Computed values

Compound	Case	Functional	Remark	Result
clean Ru(0001)	reaction Ru(dmbd)(CO)3 → C9H9O3Ru* + H* (by C-H scission; Ru(dmbd)(CO)3 = tricarbonyl(2,3-dimethylbutadiene)ruthenium) at a full inhibitor layer of bis(dimethylamino)dimethylsilane (bound by SiMe2(NMe2)2 → SiC6H17N2* + ½ H2; 1.9 per nm²), cell footprint 1.57 nm², gas pressure set to 10 Pa	transition-state theory on rev-vdW-DF2//r2SCAN+rVV10	not checked against measurements; an unconfirmed saddle; the inhibitors move aside, over an unknown barrier; with estimated vibrations	activation energy of the reaction from the adsorbed state, from the local Arrhenius slope at 250 °C 1.33 eV; log10 of the forward rate constant from the adsorbed state (s⁻¹) at 250 °C -1.1; lg(k_rev/s⁻¹), T = 250 °C 5.3; log10 of the reaction probability per surface collision at 250 °C -16.3
amorphous HfO2 surface with an OH density of 6.7 nm⁻²	reaction C3H9OSi* + H2O → C3H10OSi + OH* at a full inhibitor layer of chlorotrimethylsilane (bound by SiMe3Cl + H* → SiC3H9* + HCl; 2.5 per nm²), cell footprint 1.19 nm², gas pressure set to 10 Pa	transition-state theory on HSE06-D3(BJ)//r2SCAN+rVV10	r2SCAN+rVV10 missed its lab check on layers' densities and losses; one patch of a glass that a learned potential made	activation energy of the reaction from the adsorbed state, from the local Arrhenius slope at 250 °C 0.97 eV; log10 of the forward rate constant from the adsorbed state (s⁻¹) at 250 °C 3.0; lg(k_rev/s⁻¹), T = 250 °C 8.8; activation energy from the local Arrhenius slope for gaseous product desorption at 250 °C 0.64 eV; lg(k_des/s⁻¹) for gaseous product desorption, T = 250 °C 11.0; log10 of the reaction probability per surface collision at 250 °C -6.0
amorphous SiO2 surface with an OH density of 4.1 nm⁻²	reaction O-H* + RuCpEt(CO)2 → O-Ru(C5H5)(CO)2* + C2H6 (RuCpEt(CO)2 = dicarbonyl(cyclopentadienyl)(ethyl)ruthenium), cell footprint 1.45 nm², gas pressure set to 10 Pa	transition-state theory on optB88-vdW//r2SCAN+rVV10	r2SCAN+rVV10 missed its lab check on sticking probabilities; an approximate top, which may be no true saddle; one patch of a glass that a learned potential made; the slab has a lower form	activation energy of the reaction from the adsorbed state, from the local Arrhenius slope at 250 °C 1.04 eV; log10 of the forward rate constant from the adsorbed state (s⁻¹) at 250 °C 4.1; lg(k_rev/s⁻¹), T = 250 °C -2.4; log10 of the reaction probability per surface collision at 250 °C -3.5
clean Mo(110)	reaction Mo(CO)6 → Mo(CO)5* + CO* at a full inhibitor layer of butanethiol (bound by BuSH → C4H9S* + ½ H2; 5.9 per nm²), cell footprint 1.54 nm², gas pressure set to 10 Pa	transition-state theory on rev-vdW-DF2//r2SCAN+rVV10	not checked against measurements; a higher saddle may lie on the way; from a constrained structure, not a true saddle; the inhibitors move aside, over an unknown barrier; the top may be a constrained point on the way into the layer; with estimated vibrations	activation energy of the reaction from the adsorbed state, from the local Arrhenius slope at 250 °C 1.95 eV; log10 of the forward rate constant from the adsorbed state (s⁻¹) at 250 °C -8.4; log10 of the reaction probability per surface collision at 250 °C -22.9
amorphous Si3N4, surface groups: 4.3 NH2/nm² + 4.3 NH/nm²	reaction [C5H7O2]* + HfI4 → I* + [C5H7O2]HfI3 at a full inhibitor layer of acetylacetone (enol) (bound by Hacac + NH2* → C5H7O2* + NH3; 3.4 per nm²), less one molecule per cell,, cell footprint 1.16 nm², gas pressure set to 10 Pa	transition-state theory on HSE06-D3(BJ)//r2SCAN+rVV10	not checked against measurements; its edge-sharing tetrahedra may be unusually reactive; one patch of a glass that a learned potential made; the slab has a lower form; with estimated vibrations	activation energy of the reaction from the adsorbed state, from the local Arrhenius slope at 250 °C 2.11 eV; log10 of the forward rate constant from the adsorbed state (s⁻¹) at 250 °C -7.2; lg(k_rev/s⁻¹), T = 250 °C -4.6; activation energy from the local Arrhenius slope for gaseous product desorption at 250 °C 0.96 eV; lg(k_des/s⁻¹) for gaseous product desorption, T = 250 °C 10.3; log10 of the reaction probability per surface collision at 250 °C -8.7
bare W(110)	reaction HfI4 → HfI3* + I* at a full inhibitor layer of trimethoxy(propyl)silane (bound by Si(nPr)(OMe)3 → SiC5H13O2* + CH2O* + ½ H2; 2.0 per nm²), 1.48 nm² cell, gas at 10 Pa	transition-state theory on optB88-vdW//r2SCAN+rVV10	not checked against measurements; from a constrained structure, not a true saddle; the inhibitors move aside, over an unknown barrier; with estimated vibrations	activation energy of the reaction from the adsorbed state, from the local Arrhenius slope at 250 °C 0.56 eV; log10 of the forward rate constant from the adsorbed state (s⁻¹) at 250 °C 6.7; lg(k_rev/s⁻¹), T = 250 °C 4.6; log10 of the site-normalised forward rate (s⁻¹) at 250 °C, reverse step neglected 0.6
bare TiN(100)	reaction [C2H5O]* + MoF6 → F* + [C2H5O]MoF5 at a full inhibitor layer of ethanol (bound by EtOH → C2H5O* + ½ H2; 6.7 per nm²), 1.78 nm² cell, gas at 10 Pa	transition-state theory on optB88-vdW//r2SCAN+rVV10	not checked against measurements; each molecule is taken to wait as the bound ion; from a constrained structure, not a true saddle; its electronic state is in doubt; the adsorbed precursor is ionized, so this holds only at about one per cell; with estimated vibrations	activation energy of the reaction from the adsorbed state, from the local Arrhenius slope at 400 °C 1.48 eV; log10 of the forward rate constant from the adsorbed state (s⁻¹) at 400 °C -0.3
amorphous Al2O3 surface with an OH density of 7.2 nm⁻²	reaction C3H9OSi* + H2 → C3H10OSi + H* at a full inhibitor layer of chlorotrimethylsilane (bound by SiMe3Cl + H* → SiC3H9* + HCl; 2.7 per nm²), cell footprint 1.11 nm², gas pressure set to 10 Pa	transition-state theory on rev-vdW-DF2//r2SCAN+rVV10	r2SCAN+rVV10 missed its lab check on layers' densities and losses; one patch of a glass that a learned potential made; the slab has a lower form	activation energy of the reaction from the adsorbed state, from the local Arrhenius slope at 250 °C 1.74 eV; log10 of the forward rate constant from the adsorbed state (s⁻¹) at 250 °C -5.4; log10 of the reaction probability per surface collision at 250 °C -19.4
amorphous TiO2 surface with an OH density of 4.1 nm⁻²	reaction O-H* + Hf(NMe2)4 → O-Hf(NMe2)3* + HNMe2 (Hf(NMe2)4 = tetrakis(dimethylamido)hafnium), cell footprint 1.46 nm², gas pressure set to 10 Pa	transition-state theory on r2SCAN+rVV10	this method missed its lab check on sticking probabilities; one patch of a glass that a learned potential made	activation energy of the reaction from the adsorbed state, from the local Arrhenius slope at 250 °C 0.25 eV; log10 of the attempt frequency for reaction from the adsorbed state in s⁻¹ at 250 °C 14.7; log10 of the forward rate constant from the adsorbed state (s⁻¹) at 250 °C 12.3; lg(k_rev/s⁻¹), T = 250 °C 3.0; log10 of the reaction probability per surface collision at 250 °C 0.0
clean NiSi(010) (Pnma setting, b the shortest axis)	reaction SiMe3(NMe2) → C5H14NSi* + H* (by C-H scission; SiMe3(NMe2) = (dimethylamino)trimethylsilane), cell footprint 1.13 nm², gas pressure set to 10 Pa	transition-state theory on optB88-vdW//r2SCAN+rVV10	r2SCAN+rVV10 missed its lab check on sticking probabilities; the slab has a lower form; with estimated vibrations	activation energy of the reaction from the adsorbed state, from the local Arrhenius slope at 250 °C 1.05 eV; log10 of the forward rate constant from the adsorbed state (s⁻¹) at 250 °C 2.1; lg(k_rev/s⁻¹), T = 250 °C 6.6; log10 of the reaction probability per surface collision at 250 °C -5.1
bare TiC(100)	reaction HfCl4 → HfCl3* + Cl* at a full inhibitor layer of butanethiol (bound by BuSH → C4H9S* + H*; 2.5 per nm²), less one molecule per cell,, 1.21 nm² cell, gas at 10 Pa	transition-state theory on optB88-vdW//r2SCAN+rVV10	not checked against measurements; with estimated vibrations	activation energy of the reaction from the adsorbed state, from the local Arrhenius slope at 250 °C 1.18 eV; log10 of the forward rate constant from the adsorbed state (s⁻¹) at 250 °C 1.8; lg(k_rev/s⁻¹), T = 250 °C 11.7; log10 of the site-normalised forward rate (s⁻¹) at 250 °C, reverse step neglected 1.8
bare Cu(111)	reaction BuCN → C5H8N* + H* (by C-H scission; BuCN = pentanenitrile), 0.88 nm² cell, gas at 10 Pa	transition-state theory on r2SCAN+rVV10	this method missed its lab check on sticking probabilities	activation energy of the reaction from the adsorbed state, from the local Arrhenius slope at 250 °C 1.02 eV; log10 of the attempt frequency for reaction from the adsorbed state in s⁻¹ at 250 °C 13.2; log10 of the forward rate constant from the adsorbed state (s⁻¹) at 250 °C 3.4; lg(k_rev/s⁻¹), T = 250 °C 8.0; log10 of the reaction probability per surface collision at 250 °C -5.5
hydroxylated m-ZrO2(-111) slab carrying 4.5 bridging OH per nm²	reaction C4H12NOSi* + H2 → C4H13NOSi + H* at a full inhibitor layer of bis(dimethylamino)dimethylsilane (bound by SiMe2(NMe2)2 + H* → SiC4H12N* + C2H7N; 2.3 per nm²), cell footprint 1.33 nm², gas pressure set to 10 Pa	transition-state theory on rev-vdW-DF2//r2SCAN+rVV10	r2SCAN+rVV10 missed its lab check on layers' densities and losses; a higher saddle may lie on the way; with estimated vibrations	activation energy of the reaction from the adsorbed state, from the local Arrhenius slope at 250 °C 1.63 eV; log10 of the forward rate constant from the adsorbed state (s⁻¹) at 250 °C -4.2; lg(k_rev/s⁻¹), T = 250 °C 13.0; log10 of the reaction probability per surface collision at 250 °C -20.1
Si0.5Ge0.5(100)-(2×1), with one Cl on each dimer atom	reaction Cl* + B2H6 → H* + B2H5Cl, 1.22 nm² cell, gas at 10 Pa	transition-state theory on ωB97M-V//r2SCAN+rVV10	r2SCAN+rVV10 missed its lab check on sticking probabilities; a lower path may exist; one random arrangement of the alloy	activation energy of the reaction from the adsorbed state, from the local Arrhenius slope at 250 °C 1.84 eV; log10 of the forward rate constant from the adsorbed state (s⁻¹) at 250 °C -6.6; lg(k_rev/s⁻¹), T = 250 °C -2.4; log10 of the reaction probability per surface collision at 250 °C -19.7
amorphous WO3, OH coverage 4.1 nm⁻² (native WOx model)	reaction O-H* + MoO2Cl2 → O-MoO2Cl* + HCl at a full inhibitor layer of acetic acid (bound by AcOH + OH* → C2H3O2* + H2O; 3.4 per nm²), cell footprint 1.46 nm², gas pressure set to 10 Pa	transition-state theory on HSE06-D3(BJ)//r2SCAN+rVV10	not checked against measurements; an unconfirmed saddle; one patch of a glass that a learned potential made; with estimated vibrations	activation energy of the reaction from the adsorbed state, from the local Arrhenius slope at 400 °C 1.69 eV; log10 of the forward rate constant from the adsorbed state (s⁻¹) at 400 °C 0.6; lg(k_rev/s⁻¹), T = 400 °C 7.8; log10 of the reaction probability per surface collision at 400 °C -10.0